r2SCAN+rVV10 predicts that MnC6O2N6H8 in C2/m has a mean electron effective mass of 23.00 electron masses.
r2SCAN+rVV10 predicts that Rb₅PSe₄Cl₂ in No. 38 has a mean electron effective mass of 1.40 electron masses.
DFT (r2SCAN) gives AgCuF3 in P63/mmc a mean electron effective mass of 3.00 electron masses.
r2SCAN+rVV10 gives C₁₆H₁₆HgN₂O₈S₂ in No. 2 a mean electron effective mass of 3.10 electron masses.
r2SCAN+rVV10 predicts that AgBrCl₆ in No. 2 has a mean electron effective mass of 0.47 electron masses.
DFT (r2SCAN) gives KNaCaSn in No. 216 a mean electron effective mass of 0.33 electron masses.
r2SCAN+rVV10 gives Ba₃Ag₂S₄ in No. 12 a mean electron effective mass of 0.39 electron masses.
r2SCAN+U predicts that V₂Si₂O₇ in No. 227 has a mean electron effective mass of 2.40 electron masses.